Calculations on one impact of a neutral 5 eV F atom on Si(100)-(2×1):Cl with one Cl per dimer Si atom (incident along the surface normal, on a trajectory passing 1.91 Å from the Si atom 1.2 Å below the top and 0.14 Å from the Si atom 2.5 Å below the top, substrate at 0 K, at the moment of maximum force on the projectile) with DFT-r2SCAN (remark: not checked against measurements; one trajectory, not a mean) yield a potential energy V (zero for the slab at rest with the projectile far away) of 2.21 eV.